With r2SCAN meta-GGA, we obtain for Pd4ZnAg2 [Immm] a formation energy of -0.21 eV/atom.

Calculations on C4H5N3Se [P-1] (at 1.5 GPa) with LAK yield a theoretical band gap of 3.59 eV.

With r2SCAN meta-GGA, we obtain for GaAlNAs [Pmm2] a density of 4.798 g/cm³, a mean distance to the nearest neighbour of 2.097 Å, a lattice constant a of 3.539 Å, a lattice constant b of 3.623 Å, a lattice constant c of 5.010 Å and a mean distance from the N site to its 4 nearest neighbours of 2.034 Å.

Calculations on MgIrNiGa [F-43m] with PET-OMat-S (machine-learned potential) (remark: without LO-TO splitting) yield a highest zone-center phonon frequency of 327 cm-1.

Calculations on TiVB2 [Pmc21] (at 10 GPa) with DFT (PBEsol) yield a volume of 9.3 Å³/atom.

With MACE-MPA-0 (machine-learned potential), we obtain for Ti5Au7 [C2/m] a volume of 17.1 Å³/atom.

With r2SCAN meta-GGA, we obtain for Ru (-0.75% uniaxial strain along [11-20]) a density of states within about 0.2 eV of the Fermi level of 0.784 states/eV per atom, a mean Fermi velocity of 6.705 10⁵ m/s, an energy relative to the unstrained cell of 1.422 meV/atom and a uniaxial stress, positive in tension of -4.123 GPa.

With GW (G₀W₀@r²SCAN), we obtain for Pb2ZnS2Se [Cmc21] (-0.5% biaxial strain in the (001) plane) a theoretical smallest direct gap of 2.119 eV.